Calculated properties

the a-Lu₀.₈Nb₀.₂O₁.₇/Ge interface was studied in r2SCAN (remark: a learned potential made the glass; this method failed its lab check), where its insulator density equals 8.210 g/cm^3 and its ε∞ of the gate dielectric equals 3.835.